DFT results

| Formula | Symmetry | System | Method | Remark | Result |
|---|---|---|---|---|---|
| Mo2SeTe3 | Cm | - | r²SCAN+rVV10 | - | average interlayer spacing 7.006 Å |
| Zr3PtPd2Zn3 | P31m | In substituting for Pd, 1 in 6 | HSE06 | doubtful: it includes the strain energy of another functional's geometry | ΔE_sub 1.29 eV |
| V3Sn5Ge | C2 | - | r²SCAN | - | Voigt-Reuss-Hill Poisson ratio ν_VRH 0.251; longitudinal sound velocity vl (polycrystalline) 4.829 km s⁻¹; shear sound speed (polycrystalline) 2.784 km s⁻¹; elastic-constant Debye temperature TD 345.5 K |
| Si3CO8 | C2 | - | r²SCAN | - | avg. distance from Si to its 4 NNs 1.623 Å; avg. distance from C to its 4 NNs 1.385 Å |